{"formula": "rhombohedral Ge1 Sn1 Te2", "sg": "R3m", "xc": "rev-vdW-DF2", "remark": "doubtful: the gap is so narrow that the bands may be crossed or inverted", "calculated minimum direct band gap [eV]": 0.999}
{"formula": "trigonal Cl6 Cs1 Sn1 Y1 (11-20)", "sg": "P312", "case": "t_film = 10.8 Å", "xc": "HSE12s", "calculated minimum direct band gap [eV]": 4.667}
{"formula": "trigonal Cu2 In1 La1 O4", "sg": "P-3m1", "xc": "HSE", "calculated minimum direct band gap [eV]": 2.377}
{"formula": "tetragonal Ca4 Pb1 Te5 (100)", "sg": "I4/mmm", "case": "t_film = 9.0 Å", "xc": "HSE", "calculated minimum direct band gap [eV]": 1.896}
{"formula": "trigonal Ge1 I1 K1 O6 (11-20)", "sg": "P312", "case": "t_film = 7.6 Å", "xc": "TM", "calculated minimum direct band gap [eV]": 1.416}
{"formula": "orthorhombic Ge1 Hf1 O4", "sg": "P21212", "xc": "r2SCAN+rVV10", "calculated minimum direct band gap [eV]": 3.841}
{"formula": "MgZn2S2Te", "sg": "Imm2", "case": "(010) surface, 10.2 Å film", "xc": "GGA-PBEsol", "calculated minimum direct band gap [eV]": 1.169}
{"formula": "cubic Cl6 Cs1 V1 (110)", "sg": "F-43m", "case": "t_film = 10.6 Å", "xc": "HISS", "calculated minimum direct band gap [eV]": 2.515}
{"formula": "Fr2VOF5", "sg": "I4mm", "case": "(100) surface, 12.7 Å film", "xc": "HSE", "calculated minimum direct band gap [eV]": 4.735}
{"formula": "tetragonal Fr1 H2 Na1 (100)", "sg": "P4/nmm", "case": "t_film = 18.0 Å", "xc": "HSE", "calculated minimum direct band gap [eV]": 3.322}
{"formula": "tetragonal La1 O4 V1 (001)", "sg": "I41/a", "case": "t_film = 5.9 Å", "xc": "HSE", "calculated minimum direct band gap [eV]": 5.009}
{"formula": "tetragonal F4 Fr2 Mg1 (100)", "sg": "I4/mmm", "case": "t_film = 6.3 Å", "xc": "HISS", "calculated minimum direct band gap [eV]": 6.297}
{"formula": "Li3AcBi2", "sg": "P-3m1", "case": "(11-20) surface, 7.1 Å film", "xc": "HSE", "calculated minimum direct band gap [eV]": 0.826}
{"formula": "trigonal As1 O6 Pt1 Tl1", "sg": "P312", "xc": "HSE12s", "calculated minimum direct band gap [eV]": 2.493}
{"formula": "orthorhombic Br3 Pb1 Tl1 (100)", "sg": "Cmcm", "case": "t_film = 8.7 Å", "xc": "HSE", "calculated minimum direct band gap [eV]": 3.683}
{"formula": "InAl3PAs3", "sg": "P3m1", "case": "(11-20) surface, 4.0 Å film", "xc": "HSE", "calculated minimum direct band gap [eV]": 2.814}
{"formula": "ThOI2", "sg": "R3m", "case": "sheet, 1 layer", "xc": "HSE12", "calculated minimum direct band gap [eV]": 2.865}
{"formula": "monoclinic Ag2 Ba1 Se2 Si1 Te2", "sg": "C2", "xc": "HISS", "calculated minimum direct band gap [eV]": 1.458}
{"formula": "trigonal Cd6 S2 Se3 Te1 (10-10)", "sg": "P31m", "case": "t_film = 6.4 Å", "xc": "HSE", "calculated minimum direct band gap [eV]": 2.656}
{"formula": "cubic N2 Si1 (110)", "sg": "Pa-3", "case": "t_film = 7.9 Å", "xc": "r²SCAN", "calculated minimum direct band gap [eV]": 1.007}
{"formula": "rhombohedral Ac1 K1 Se1 Te1", "sg": "R3m", "xc": "HSE", "calculated minimum direct band gap [eV]": 3.177}
{"formula": "rhombohedral Cd3 S2 Se3 Zn2 (11-20)", "sg": "R3m", "case": "t_film = 4.1 Å", "xc": "HSE", "calculated minimum direct band gap [eV]": 3.114}
{"formula": "orthorhombic Ga1 In1 N5 Sc3 (010)", "sg": "Imm2", "case": "t_film = 9.0 Å", "xc": "HSE", "calculated minimum direct band gap [eV]": 2.067}
{"formula": "monoclinic Al2 In3 N1 P4", "sg": "Cm", "xc": "r2SCAN+rVV10", "calculated minimum direct band gap [eV]": 0.877}
{"formula": "monoclinic Mo2 S6 Se4 W3", "sg": "Cm", "xc": "TASK", "calculated minimum direct band gap [eV]": 1.794}
{"formula": "Li5CuO4", "sg": "P-1", "xc": "PBEsol+U+D3(BJ)", "calculated minimum direct band gap [eV]": 1.228}
{"formula": "orthorhombic Mg1 Nb2 S4 (100)", "sg": "Pnnm", "case": "t_film = 5.7 Å", "xc": "HISS", "calculated minimum direct band gap [eV]": 0.796}
{"formula": "ScBN2", "sg": "P3m1", "case": "(11-20) surface, 4.6 Å film", "xc": "vdW-DF-cx", "calculated minimum direct band gap [eV]": 1.330}
{"formula": "trigonal Br7 Nb3 S1", "sg": "P3m1", "case": "2D form, 1-layer", "xc": "HSE06+D3(BJ)", "calculated minimum direct band gap [eV]": 1.678}
{"formula": "orthorhombic Cd1 Te3 Zn2", "sg": "Cmc21", "xc": "HSE", "calculated minimum direct band gap [eV]": 1.928, "hole effective mass mh* harmonically averaged over directions [m0]": 0.282}
{"formula": "In2Ga3N3As2", "sg": "Cm", "case": "(010) surface, 3.6 Å film", "xc": "HSE", "calculated minimum direct band gap [eV]": 2.656}
{"formula": "orthorhombic Hg1 Te3 Zn2 (010)", "sg": "Imm2", "case": "t_film = 19.7 Å", "xc": "r²SCAN", "calculated minimum direct band gap [eV]": 1.197}